Within DFT-PBEsol, orthorhombic In2PSb (Amm2) is found to have an average DOS within approximately ±0.4 eV of the Fermi level of 0.404 states/eV per atom.

Within DFT-HSE06, silver replacing copper (Ag_Cu) in tetragonal Ca2AuCu (P4/mmm) (1 in every 8 substituted) is found to have an average DOS within approximately ±0.4 eV of the Fermi level of 0.571 states/eV per atom.

Within AM05, Mo substituting for Fe in Zr5Fe2Pd (I4/mcm) (1 in 8) is found to have an average DOS within approximately ±0.4 eV of the Fermi level of 1.001 states/eV per atom.

Manganese replacing titanium (Mn_Ti) (14-fold site) in hexagonal Ti6CoGa2 (P-62m) (dopant: Mn, 16.7%) was studied in DFT-PBEsol, where its average DOS within approximately ±0.4 eV of the Fermi level equals 1.010 states/eV per atom.

Substitutional bromine (Br_Sn) in alpha-elemental tin (1 in every 32 substituted) was studied in HSE12s, where its average DOS within approximately ±0.4 eV of the Fermi level equals 0.115 states/eV per atom.

Within HSE06+D3(BJ), nitrogen replacing sulfur (N_S) (next to 3 Mo) in monoclinic TiMo3S2Se6 (Cm) (1 in every 4 substituted) is found to have an average DOS within approximately ±0.4 eV of the Fermi level of 0.180 states/eV per atom.

Within DFT-r2SCAN, a neutral bismuth-site vacancy (V_Bi) in tetragonal Ba2Cu3BiO6 (P4/mmm) (48-atom simulation cell) is found to have an average DOS within approximately ±0.4 eV of the Fermi level of 0.585 states/eV per atom.

A neutral gold-site vacancy (V_Au) in orthorhombic Y2Ir3AuSi4 (C222) (40-atom simulation cell) was studied in DFT-PBEsol, where its average DOS within approximately ±0.4 eV of the Fermi level equals 0.522 states/eV per atom.